Simulation summary

Task: estimate the HSE06 result for interstitial H in 2H-MoSe2 (remark: The perfect crystal gains by a distortion that a defect or a carrier set off in another calculation, so it is probably unstable at 0 K, and these numbers are for the undistorted form).
Answer: ε(+/0) − E_v 0.95 eV and donor ionization energy (+/0) 0.53 eV

Q: What does r2SCAN give for tetragonal La2MoO6 (116) (space group I4_1/acd) (terminated by O over 2 O, from the bulk band edges)?
A: The CBM depth below vacuum is 3.4 eV.

Task: estimate the r2SCAN with HSE06 band edges result for a missing O atom in triclinic Bi3TaO7 (space group P-1) (site 2i at 0.47 0.38 0.69, in the growth that favours it most).
Answer: defect formation energy at the valence band maximum (q = +2) -3.09 eV, defect formation energy at the valence band maximum (q = +1) -0.61 eV, defect formation energy at the valence band maximum (q = 0) 1.44 eV, defect formation energy at the valence band maximum (q = -1) 4.24 eV and defect formation energy at the valence band maximum (q = -2) 7.04 eV

Q: What does r2SCAN with HSE06 band edges give for P on the Al site in orthorhombic Ca3AlP3 (space group Pnma)?
A: The ε(−/2−) − E_v is 1.40 eV and the E_c − ε(−/2−) is 0.16 eV.

Q: What does r2SCAN with HSE06 band edges give for Mg on Ga's site in BaGa(BO3)F2 (space group P63/m) (remark: further charges may be stable)?
A: The luminescence band width at room temperature for capture of an electron by the defect with charge 0 is 0.87 eV.

Task: estimate the HSE06 result for a substitutional N impurity at the O site complexed with a substitutional Cl impurity at the O site in monoclinic Ga2O3 (remark: Cl_O–N_O(+4) may not be converged).
Answer: pair binding energy (> 0 is attractive) for Cl_{O}[+] + N_{O}[3+] → (Cl_{O}–N_{O})[4+] -1.58 eV

Task: estimate the HSE06 on a learned potential's paths result for Ba vacancy diffusion in orthorhombic Ba3SiS5 (space group Pnma) (ion charge: 2, path: the easiest).
Answer: activation energy for migration 1.03 eV

Q: What does DD-RSH-CAM give for a substitutional Tb impurity at the Na site in orthorhombic KNaS (space group Pnma) (remark: further charges may be stable; 4f levels left out)?
A: The ε(2+/+) − E_v is 4.05 eV and the E_c − ε(2+/+) is 0.83 eV.